Within MVS, tetragonal VRu2O6 (P4_2/mnm) (on the lattice of Ta2VO6) is found to have a theoretical energy band gap of 0.00 eV. rhombohedral Al2Mg3S6 (R3) was studied in PET-OMAD-S (machine-learned potential), where its elastic tensor component C44 equals 17.40 GPa, its Voigt-Reuss-Hill Poisson ratio ν_VRH equals 0.298, its vL (polycrystal) equals 5.413 km s⁻¹, its transverse elastic wave velocity in the polycrystal equals 2.902 km s⁻¹ and its Debye temperature ΘD from the average sound velocity equals 340.7 K.